First-principles data

With r2SCAN+rVV10, we obtain for BaPtSn3 [I4mm] a shear elastic modulus of 33 GPa and a modulus of elasticity of 87 GPa.